First-principles data

Compound & Symmetry & Case & Theory & E$_{form}$ [eV] \\
\hline
Ac$_{8}$(AsO$_{3}$)$_{7}$(AsO$_{4}$) & P1 & neutral $\mathrm{V_{O}}$ defect, O-rich conditions & r2SCAN & 2.24 \\
Sr$_{2}$InTaO$_{6}$ & P2$_{1}$/c & neutral $\mathrm{V_{O}}$ defect, O-rich conditions & r2SCAN & 5.30 \\
CaCdN & P4/nmm & neutral $\mathrm{V_{N}}$ defect, N-rich conditions & r2SCAN & -0.71 \\
LaCuSe$_{2}$ & P2$_{1}$/c & neutral $\mathrm{V_{Se}}$ defect, Se-rich conditions & r2SCAN & 3.56 \\
beta-pentalithium aluminate & - & neutral $\mathrm{V_{Al}}$ defect, Al-rich conditions & r2SCAN & 11.80 \\
orthorhombic lanthanum indate & Pnma & neutral $\mathrm{V_{In}}$ defect, In-rich conditions & r2SCAN & 8.44 \\
BaSi$_{7}$N$_{10}$ & Pc & neutral $\mathrm{V_{Si}}$ defect, Si-rich conditions & r2SCAN & 10.25 \\
NaCu3TiSe4 & P-43m & neutral Se vacancy, Se-rich & r2SCAN & 3.65 \\